First-principles data

CuCdCl4 (space group C2/c) / r2SCAN+U+rVV10 / Cu 3d PDOS per atom integrated over occupied states 9.3 / centroid of the occupied Cu 3d PDOS (E$_{VBM}$ = 0) -3.22 eV / Cd 4d PDOS per atom integrated over occupied states 10 / centroid of the occupied Cd 4d PDOS (E$_{VBM}$ = 0) -6.79 eV / Cl 3p PDOS per atom integrated over occupied states 5.6 / centroid of the occupied Cl 3p PDOS (E$_{VBM}$ = 0) -1.87 eV
Lu$_{2}$GeO$_{5}$ (space group P2$_{1}$/c, no. 14) / DFT-r2SCAN / electron band mass 0.44 m_0